We ran rev-vdW-DF2 on triclinic ordered SnS1.5Se0.5 (P1) and found that its calculated band-gap energy is 0.55 eV.